Computed values

PBE0-1/3 run on stannite Cu2ZnGeSe4 [I-42m] finished: computed bandgap = 2.22 eV [experimental value: Cu2ZnGeSe4 (phase not stated): band gap 1.6 eV (direct)]
HSE06+D3 run on InSiS3 [#162], +2% uniaxial strain parallel to [1-100] finished: computed bandgap = 2.22 eV
hybrid DFT (HSE06) run on URe2 [#63], (001) in-plane biaxial strain of +1% finished: computed bandgap = 0.00 eV
SCAN+rVV10 run on Co2Cu7 [#162], cell parameters taken from Co2Pt7 finished: computed bandgap = 0.00 eV
hybrid DFT (HSE06) run on InAl7As7P [#8] finished: computed bandgap = 2.00 eV
MGGAC run on LaOs2Ge2 [#139] finished: computed bandgap = 0.00 eV
mBEEF run on La3ScPt4 [#123], cell parameters taken from Ca3ScPt4 finished: computed bandgap = 0.00 eV
hybrid DFT (HSE06) run on monoclinic BaBiO3 [C2/m], +1.5% uniaxial strain along [001] finished: computed bandgap = 0.97 eV
hybrid DFT (HSE06) run on CdAl2O4 [#11], (001) in-plane biaxial strain of +1% finished: computed bandgap = 4.28 eV
r2SCANh run on MgAuF5 [#2] finished: computed bandgap = 3.73 eV
MS1 run on AgInSe2 [#227] finished: computed bandgap = 0.00 eV [experimental value: AgInSe2 (chalcopyrite, I-42d): band gap 1.24 eV (direct)]
LAK run on AgCuO2 [P21/c] (remark: doubtful: the gap is so narrow that the bands may be crossed or inverted) finished: computed bandgap = 0.11 eV
DFT (r2SCAN) run on CsCuSe [#194], cell parameters taken from TlCuSe finished: computed bandgap = 1.01 eV
revPBE0 run on Sc5AgS8 [#216], +1% biaxial strain in (111), no Poisson relaxation finished: computed bandgap = 3.23 eV
BEEF-vdW run on SnSe2 [#166], cell parameters taken from SnS2 finished: computed bandgap = 0.37 eV [experimental value: unstrained SnSe2 (P-3m1): band gap 1.02 eV]
HSEsol run on Zn2Ga3AlO8 [#166] finished: computed bandgap = 4.60 eV